Q: What does DFT-r2SCAN give for an O atom (bonded to 1 In and 3 Zn; 3.37 Å from the defect) at an O vacancy (charge 0; the missing O was bonded to 1 In and 3 Zn; nearest metals Zn at 1.7 Å, In at 2.4 Å, Zn at 2.4 Å, Zn at 2.7 Å and Zn at 3.0 Å) in a-InZnO (In:Zn = 1:2) (remark: such values missed their lab check; a learned potential made the glass)?
A: The C_Q(¹⁷O) is -2.04 MHz and the EFG asymmetry parameter η is 0.75.

Q: What does r²SCAN on HSE06 geometries give for Hf on La's site next to Zr on La's site in hexagonal La2O3 (P-3m1) (charge +1, spin 1/2, about Cs symmetry, nucleus: Zr with 5 O at 2.05 to 2.16 Å, part of the defect and with the most spin) (remark: this charge is never the stable one)?
A: The atomic spin population (Voronoi partitioning) is 0.172 electrons.

Q: What does DFT-PBEsol give for rock-salt AlN co-doped with 4.17 at.% Be and 4.17 at.% Si (cation basis) (stress-free, one quasi-random Al44Be2Si2N48 cell) (remark: not checked against measurements)?
A: The lattice parameter a is 4.032 Å.

Task: estimate the r²SCAN on HSE06 geometries result for C on O's site next to W on Hf's site in monoclinic HfO2 (P21/c) (charge +1, spin 1/2, on the O site with 4 Hf at a mean 2.20 Å, about C1 symmetry, nucleus: O with 1 W at 1.96 Å and 2 Hf at 2.15 to 2.16 Å, 2.62 Å from the atom with the most spin) (remark: this charge is never the stable one).
Answer: ¹⁷O nuclear quadrupole coupling e²Qq/h -2.92 MHz and atomic spin population (Voronoi partitioning) 0.030 electrons

Task: estimate the rev-vdW-DF2//r²SCAN+rVV10 result for the removal of one surface atom as SiBr(g) on 4H-SiC(0001) with a full H monolayer on the surface Si atoms, after 1.0 nm⁻² of the H have been replaced by Br (0.98 nm² cell) (remark: not checked against measurements; an upper bound; on the hexagonally stacked one of this polytype's two terraces).
Answer: energy of removal at the most favourable site found, using surface ligands where any are needed 9.17 eV

Task: estimate the RPBE result for grain-boundary diffusion of Zn along the (11-21)[1-100] symmetric tilt boundary of hcp Ru (remark: the same calculation in r2SCAN missed its lab check).
Answer: E_segr vs the solute in its ground-state site in bulk Ru (<0 = bound) -0.55 eV

Task: estimate the r²SCAN ΔSCF on r²SCAN+rVV10 geometries result for an O atom (in C2H6GaO; bonded to H and Ga, and to Ga of the surface; donating an H bond to O) of the adsorbed product of the step O-GaEt2* + H2O → O-GaEt(OH)* + C2H6 (earlier: GaEt3 binds at O-H and loses Et as C2H6) on amorphous InGaZnO4 with 6.9 OH groups/nm² (coverage 0.86 per nm²) (remark: not checked against measurements; one small patch, and a learned potential made the glass; the surface is metastable, as it has a lower form; the product may have lower forms).
Answer: O 1s binding energy shift relative to O bonded to 2 H in gas-phase H2O -3.59 eV, initial-state contribution to the O 1s core-level shift relative to O bonded to 2 H in gas-phase H2O -0.24 eV and final-state contribution to the O 1s core-level shift relative to O bonded to 2 H in gas-phase H2O -3.35 eV

Task: estimate the DFT-r2SCAN result for an O atom (bonded to 3 In and 1 Zn; 2.80 Å from the defect) at an O vacancy holding one H (charge +1; as H on metal; the missing O was bonded to 2 In and 2 Zn; nearest metals Zn at 1.8 Å, Zn at 2.0 Å, In at 2.1 Å, In at 3.0 Å and In at 3.7 Å) in a-InZnO (In:Zn = 2:1) (remark: such values missed their lab check; a learned potential made the glass; includes a lasting rearrangement of the glass; the sign means little, as η is near 1).
Answer: C_Q(¹⁷O) -2.82 MHz and EFG asymmetry parameter η 0.99

Task: estimate the RPBE ΔSCF on r²SCAN+rVV10 geometries result for a C atom (in C6H5CoO; bonded to H, 2 C and Co; one of 4 alike) of the adsorbed product of the step CoCp(CO)2 → Co(C5H5)(CO)* + CO* on bare Ti(0001) slab (coverage 0.84 per nm²) (remark: not checked against measurements; the product may have lower forms).
Answer: core-level C 1s binding-energy shift (relative to C bonded to H, 2 C and Co in gaseous CoCp(CO)2, after adding the adsorbate-free surface's work function) -1.97 eV

Q: What does rev-vdW-DF2 give for an ordered monolayer of the carboxylic acid C12H24O2 (R-COOH → RCOO* + H*, R = undecyl, H* on a surface anion) on uncoated rutile-phase TiO2(110) (2.61 molecules per nm², 1 per cell) (remark: not checked against measurements; sensitive to the slab's thickness)?
A: The average reaction energy per adsorbate (uncoated surface and gas as reference, negative = favourable) is -2.49 eV and the grafting energy per unit area from the vapour onto the ungrafted surface (negative = favourable) is -6.5 eV/nm².

Q: What does DFT-r2SCAN give for interstitial Fe diffusion in C-type Y2O3 (path: the lowest for long-range travel, charge +3) (remark: the supercell may bias an open shell's anisotropy; not checked against measurements)?
A: The rate of change of the diffusion barrier with equibiaxial tensile strain in the (001) plane, lowest value over orientations is -18 meV/%, the dE_m/dε for in-plane biaxial strain, (001) plane (ε > 0 in tension, max. over orientations) is 50 meV/%, the minimum strain derivative of the migration barrier over orientations, uniaxial stress along [110] (tensile strain positive) is -53 meV/% and the maximum strain derivative of the migration barrier over orientations, uniaxial stress along [110] (tensile strain positive) is 74 meV/%.

Task: estimate the DFT-PBEsol result for Mg ad-cluster of 2 atoms on Mo(110) (lowest form found, unreacted with the surface) (remark: the same calculation in r2SCAN+rVV10 missed its lab check).
Answer: energy gain per atom on clustering of isolated adatoms (positive if clustering is favorable) 0.04 eV, energy to remove one atom from the cluster as an isolated adatom 0.08 eV, energy per atom relative to the bulk metal -0.54 eV and E_bind per atom, free-atom reference (positive = stable) 2.26 eV

Task: estimate the r²SCAN molecular dynamics result for one impact of a neutral 25 eV Ar atom on F/Si(100) at a coverage of 8.5 atoms/nm² (starting from the clean p(2×2) buckled-dimer surface) (incident along the normal, aimed at a point 0.1 Å from the highest Si atom, on a line that passes 0.78 Å from F 1.4 Å above the top and 0.10 Å from Si at the top, slab at 0 K) (remark: not checked against measurements; one trajectory, not a mean).
Answer: final kinetic energy of the scattered Ar atom 0.27 eV, percentage of initial kinetic energy retained by the reflected argon 1.1 %, angle of reflection θr of Ar relative to the normal 13 degrees and scattering angle of reflected Ar relative to the incident direction 167 degrees

Task: estimate the PBEsol ΔSCF on r²SCAN+rVV10 geometries result for a surface Ge atom (bonded to 3 Ge, and to Ru of the adsorbate; 0.3 Å below the adsorbate-free surface's top heavy atom) beside intact adsorbed RuCp2 on bare Ge(100), with buckled dimers (p(2×2)) (coverage 0.78 per nm²) (remark: its lab check passed, but had no case like this; partly dissociated, with a bond stretched by over 18%; a 3p hole stands in for the 3d one).
Answer: Ge 3d5/2 binding energy (referenced to the vacuum level of the adsorbate-free surface, calibrated to one measured line) 33.43 eV and germanium 3d5/2 core-electron binding energy shift (ΔCEBE) from the same level in the substrate -0.39 eV

Task: estimate the HSE06 ΔSCF on r²SCAN geometries result for an In atom (with a share of the trapped electrons; neighbours O at 2.14, 2.22, 2.27, 2.30 and 2.43 Å; nearest metal Zn at 2.68 Å; 1.85 Å from the defect) at an O vacancy (charge 0; the missing O was bonded to 1 In and 2 Zn; nearest metals Zn at 1.6 Å, Zn at 1.6 Å, In at 1.8 Å, In at 3.1 Å and In at 3.6 Å) in a-InZnO (In:Zn = 5:1) (remark: not checked against measurements; a learned potential made the glass).
Answer: In 3d binding energy relative to the average for indium in the defect-free film -0.25 eV

Q: What does LAK on r²SCAN geometries give for an O atom (bonded to 3 Ga; 3.16 Å from the defect) at interstitial H (charge -1; as a hydroxyl; nearest metals Ga at 2.5 Å, Zn at 2.6 Å, Ga at 2.7 Å, Zn at 2.7 Å and Zn at 2.9 Å) in a-GaZnO (Ga:Zn = 2:1) (remark: such values missed their lab check; a learned potential made the glass; metals trap two of the electrons; includes a lasting rearrangement of the glass)?
A: The C_Q(¹⁷O) is 5.32 MHz.